Calculated properties

Si3C2Ge in P2_1, neutral vacancy on the Ge sublattice, 24 atoms/cell
functional: r²SCAN
density of states within about 0.4 eV of the Fermi level: 0.142 states/eV per atom

NbSSe in Pm, neutral Se-on-S antisite defect (site 2 of 2), 36 atoms/cell
functional: r2SCAN+D3(BJ)
remark: doubtful
density of states within about 0.4 eV of the Fermi level: 0.586 states/eV per atom

Hf4NbN5 in R-3m, substitutional Ta on the Hf site (site 1 of 2), with 25% tantalum
functional: rSCAN
density of states within about 0.4 eV of the Fermi level: 0.299 states/eV per atom

SrCuP in P6_3/mmc, neutral vacancy on the Cu sublattice, 24 atoms/cell
functional: PBE+D3
remark: doubtful
density of states within about 0.4 eV of the Fermi level: 0.172 states/eV per atom